Task: estimate the HSE result for C on Se's site in wurtzite CdSe in P63mc.
Answer: C–Cd nearest-neighbour bond length for charge -1 2.20 Å, displacement of C from the lattice site in charge state -1 0.03 Å, C–Cd nearest-neighbour bond length for charge -2 2.15 Å and displacement of C from the lattice site in charge state -2 0.01 Å

Task: estimate the HSE result for C on S's site in wurtzite CdS in P63mc.
Answer: C–Cd nearest-neighbour bond length for charge -1 2.20 Å, displacement of C from the lattice site in charge state -1 0.03 Å, C–Cd nearest-neighbour bond length for charge -2 2.14 Å and displacement of C from the lattice site in charge state -2 0.02 Å